formula & system & theory & remark & initial-state contribution to the Zn 1s binding energy shift from the average over Zn atoms in the defect-free film [eV] & initial-state Zn 1s core-level binding energy shift relative to the same atom in the defect-free structure [eV] \\
\hline
amorphous InGaZnO4 & Zn atom (bonded to 4 O; 2.42 Å from the defect) at interstitial H (charge +1; as a hydroxyl; nearest metals Zn at 2.4 Å, Zn at 2.5 Å, Zn at 2.6 Å, In at 2.7 Å and Zn at 2.9 Å) & r²SCAN & not checked against measurements; a learned potential made the glass; includes a lasting rearrangement of the glass; without the cell's charged background, about 0.2 eV higher per unit of positive charge; with the core hole its sign may differ & 0.00 & -0.11 \\